Simulation summary

## thermal-mode ALD of CoAl, step 1 Co₂(CO)₈, step 2 Al(CH₃)₃, on the CoAl(110) growth surface with both Al and Co in the terminating layer, doses: 10 Pa for 2 s then 100 Pa for 10 s, with 5 s purges
a mean-field microkinetic model on optB88-vdW//rev-vdW-DF2 (worse than guessing on published processes) results
remark: this model missed its lab check; growth from the precursor alone may be false; the model has no sink for the precursor's carbon, so any that stays limits growth; unlimited, CVD-like growth from an endless supply of gas, off the film's composition, with solid C favoured; not yet steady
net areal density of Co atoms added per cycle at 200 °C: 0.35 atoms/nm²

## thermal ALD of CoSi2 on Si-terminated CoSi2(111) from Co(EtCp)2, then SiCl4, then H2, doses: 10 Pa for 2 s then 100 Pa for 10 s then 100 Pa for 10 s, with 5 s purges
a mean-field microkinetic model on r²SCAN+rVV10//rev-vdW-DF2 (worse than guessing on published processes) results
remark: this model missed its lab check; growth from the precursor alone may be false; the model has no sink for the precursor's carbon, so any that stays limits growth; no growth of CoSi2; that may be false, as this functional puts deposition too far uphill
net areal density of Co atoms added per cycle at 100 °C: 0.00 atoms/nm²
net areal density of Si atoms added per cycle at 100 °C: 0.00 atoms/nm²